Simulation summary

At the DFT (PBEsol) level, Sn2In2CdMg3Sr2 (C2) shows a theoretical density of 5.079 g/cm^3, a ⟨dNN⟩ of 2.983 Å, a unit-cell edge length a of 6.573 Å, a b-axis length of 12.54 Å, a c of 6.566 Å and an interaxial angle β in the conventional cell of 90.03 deg.
According to r2SCAN+D3(BJ), TiZrHfTe6 (R3) has a theoretical density of 6.757 g/cm^3, a ⟨dNN⟩ of 2.816 Å, a unit-cell edge length a of 6.781 Å, a c of 20.05 Å and an avg. distance from Te to its 3 NNs of 2.850 Å.
At the DFT (r2SCAN) level, ZnCuPdSc (F-43m) shows a theoretical density of 7.652 g/cm^3, a ⟨dNN⟩ of 2.703 Å, a unit-cell edge length a of 6.243 Å and a mean distance d_avg of the 8 nearest atoms from the Cu site of 2.703 Å.
At the DFT (PBEsol) level, AuInAg (Ima2) shows a theoretical density of 12.20 g/cm^3, a ⟨dNN⟩ of 2.772 Å, a unit-cell edge length a of 5.520 Å, a b-axis length of 7.830 Å, a c of 5.287 Å and a mean distance d_avg of the 15 nearest atoms from the Au site of 3.230 Å.